a short-circuited W(111)/Hf0.5Zr0.5O2(001)/W(111) capacitor with a polar Pca2_1 film (8 cation planes thick, ordered alloy, bcc W strained to fit the film, abrupt single-domain model, polarization counted from cubic fluorite, at the interface that the polarization points toward) was studied in r2SCAN+rVV10 (remark: not checked against measurements; the electrode is strained by up to 6.7%; the film reconstructed here), where its areal density of Hf(film)–W(electrode) contacts equals 18.9 per nm², its smallest interatomic separation between film-side Hf and electrode-side W equals 2.93 angstrom and its mean interfacial bond length between film Hf and electrode W equals 3.46 angstrom.